{"compound": "Hf4C2BiTe", "space_group": "P-6m2", "method": "r²SCAN", "Hf 5d PDOS per atom integrated over occupied states": 3.0, "C 2p PDOS per atom integrated over occupied states": 3.4, "normalized first moment of the occupied C 2p projected density of states about E_F [eV]": -3.90, "Bi 6s PDOS per atom integrated over occupied states": 1.7, "normalized first moment of the occupied Bi 6s projected density of states about E_F [eV]": -11.76, "Bi 6p PDOS per atom integrated over occupied states": 3.5}
{"compound": "Zr3GeC2", "space_group": "P6_3/mmc", "method": "r²SCAN", "volume-normalised absorption cross-section of a small spherical particle in water over 400–700 nm [μm²/μm³]": 15, "volume-normalised absorption cross-section of a small spherical particle in water over 700–1350 nm [μm²/μm³]": 5.2}
{"compound": "InY5Se4", "space_group": "I4/m", "method": "r²SCAN+rVV10", "mean net atomic charge of Y from Bader analysis [e]": 1.69, "mean net atomic charge of In from Bader analysis [e]": -2.05, "mean net atomic charge of Se from Bader analysis [e]": -1.60}
{"compound": "CaYIr", "space_group": "C2/m", "method": "r²SCAN", "remark": "metallic, and in good metals electrons carry most of the heat", "B/G ratio": 1.95, "longitudinal sound velocity [km s⁻¹]": 3.39, "shear-wave speed c_s [km s⁻¹]": 1.87, "average sound speed v_avg [km s⁻¹]": 2.08, "θ_D [K]": 208, "minimum phonon thermal conductivity [W/(m·K)]": 0.44}
{"compound": "NpPb2NaTe4", "space_group": "P2/m", "method": "HSE06", "theoretical E_gap [eV]": 1.67}
{"compound": "SrCa3Zn2", "space_group": "P4mm", "method": "r²SCAN", "ω_p [eV]": 4.05, "rms band velocity at the Fermi level [×10⁵ m/s]": 5.06, "figure of merit ρ_0λ [×10⁻¹⁶ Ω m²]": 17.4, "min. plasma freq. [eV]": 3.88, "plasma frequency along the direction where it is highest [eV]": 4.13, "figure of merit ρλ along the optimal transport axis [×10⁻¹⁶ Ω m²]": 16.7}
{"compound": "ZnCo2", "space_group": "I4/mmm", "method": "r²SCAN", "mean net atomic charge of Co from Bader analysis [e]": -0.05, "mean net atomic charge of Zn from Bader analysis [e]": 0.10}
{"compound": "W2Ta3", "space_group": "I4/mmm", "method": "r²SCAN", "average volume of tantalum atoms by Bader partitioning [Å³]": 15.7, "average volume of tungsten atoms by Bader partitioning [Å³]": 19.1}